Q: What does r²SCAN+rVV10 give for the reaction Zn(C2H5)2(g) → ZnC2H5* + C2H5* (dissociative adsorption) at the two atoms of one dimer (bare As and bare As) on clean InAs(001)-(2×4)β2 (upper dimer, 2.96 nm² supercell)?
A: The transition-state interatomic distance of the Zn–As bond made in the reaction is 4.17 Å, the transition-state interatomic distance of the C–As bond made in the reaction is 2.44 Å, the transition-state interatomic distance of the Zn–C bond broken in the reaction is 2.41 Å and the lower bound on the magnitude of the imaginary frequency at the transition state is 192 cm-1.